First-principles data

BaIrGe3 (space group #107) | r2SCAN meta-GGA | calculated band gap with spin-orbit coupling: 0.00 eV
PtRhTe4 (space group #10) | r2SCAN+rVV10 | calculated band gap with spin-orbit coupling: 0.00 eV
CaRhSb2 (space group #129) | r2SCAN meta-GGA | calculated band gap with spin-orbit coupling: 0.00 eV
Y6InS4 (space group #63) | HSE06 hybrid DFT | calculated band gap with spin-orbit coupling: 0.00 eV
CoInAs (space group #31) | HSE06 hybrid DFT | calculated band gap with spin-orbit coupling: 0.00 eV
Sc2MgAu6 (space group #12) | r2SCAN meta-GGA | calculated band gap with spin-orbit coupling: 0.00 eV
Sc4NiPt2 (space group R-3m) | r2SCAN meta-GGA | calculated band gap with spin-orbit coupling: 0.00 eV
Zn3SnSb3 (space group R-3) | HSE06 hybrid DFT | calculated band gap with spin-orbit coupling: 0.00 eV